First-principles data

PBE+D3(BJ) gives a free-standing 2D crystal of ordered Mg0.5Cd0.5Cl2 in P2/c (layer count 1) an energy of cleavage of 0.19 J/m².
PET-OMat-S+D3(BJ) (machine-learned potential) gives a sheet of Sb6STe8 in C2/m (2 layers) an energy of cleavage of 0.39 J/m².
PBE+D3(BJ) gives a sheet of InSbTe3 in R3m (3 layers) an energy of cleavage of 0.49 J/m².
DFT (PBEsol) gives a free-standing 2D crystal of GeBiSbTe4 in R3m (layer count 2) (remark: doubtful: it includes the strain energy of another functional's geometry) an energy of cleavage of 0.16 J/m².
DFT (LDA) predicts that a free-standing 2D crystal of CuSnO2 in P4mm (layer count 2) has an energy of cleavage of 0.24 J/m².
revPBE+D3(BJ) predicts that a free-standing 2D crystal of ordered InSe0.5S0.5 in P-3m1 (layer count 1) has an energy of cleavage of 0.46 J/m².
PET-OMAD-S+D3(BJ) (machine-learned potential) predicts that a free-standing 2D crystal of NbS2Cl2 in C2/m (layer count 2) has an energy of cleavage of 0.45 J/m².
PBE+D3(BJ) predicts that a free-standing 2D crystal of Sb2S2BrI in Pmn21 (layer count 2) has an energy of cleavage of 0.49 J/m².
MACE-MPA-0+D3(BJ) (machine-learned potential) predicts that a free-standing 2D crystal of ZrSnS4 in P2/m (layer count 4) has an energy of cleavage of 0.45 J/m².
PBE+D3(BJ) predicts that a free-standing 2D crystal of TaWSe4 in C2/m (layer count 3) has an energy of cleavage of 0.63 J/m².
PBE+D3(BJ) predicts that a free-standing 2D crystal of Janus SnSSe in P3m1 (layer count 4) has an energy of cleavage of 0.37 J/m².
PBE+D3(BJ) predicts that a free-standing 2D crystal of ordered GaSe0.5S0.5 in P3m1 (layer count 3) has an energy of cleavage of 0.31 J/m².
rVV10 gives a free-standing 2D crystal of GeBiInTe4 in R3m (layer count 2) an energy of cleavage of 0.44 J/m².
PET-OMat-S+D3(BJ) (machine-learned potential) predicts that a free-standing 2D crystal of ordered W0.5Mo0.5S2 in Pmmn (layer count 1) has an energy of cleavage of 0.50 J/m².
PET-OMat-S+D3(BJ) (machine-learned potential) predicts that a sheet of BiSb3Te6 in Pm (2 layers) has an energy of cleavage of 0.39 J/m².
PBE+D3(BJ) gives a free-standing 2D crystal of ZrSnS2Se2 in Pm (layer count 2) an energy of cleavage of 0.37 J/m².
PBE+D3(BJ) gives a free-standing 2D crystal of Hf3SnSe8 in P-3m1 (layer count 2) an energy of cleavage of 0.41 J/m².
rev-vdW-DF2 predicts that a free-standing 2D crystal of AgP2VSe6 in C2 (layer count 1) (remark: doubtful: the cells may differ in a second way, such as a distortion that only some of them made, so their differences needn't come from the stated change) has an energy of cleavage of 0.30 J/m².
PBE+D3(BJ) gives a free-standing 2D crystal of MoSSe in P-3m1 (layer count 1) an energy of cleavage of 0.54 J/m².
rev-vdW-DF2 predicts that a free-standing 2D crystal of ordered Sn0.5Ge0.5Se in P21/m (layer count 1) (remark: doubtful) has an energy of cleavage of 0.45 J/m².
PBE+D3(BJ) predicts that a free-standing 2D crystal of InS (indium(II) sulfide) in R3m (layer count 1) (remark: doubtful: differences from other cells or methods may come from unequal k-meshes, smearings or other settings) has an energy of cleavage of 0.30 J/m².
vdW-DF-cx predicts that a sheet of GeSb2STe3 in R3m (1 layer) has an energy of cleavage of 0.50 J/m².
MACE-MPA-0+D3(BJ) (machine-learned potential) predicts that a free-standing 2D crystal of 2H-stannic sulfide (layer count 4) has an energy of cleavage of 0.35 J/m².
PBEsol+D3(BJ) gives a free-standing 2D crystal of MgAl2H8 (magnesium aluminium hydride) in P-3m1 (layer count 1) an energy of cleavage of 0.49 J/m².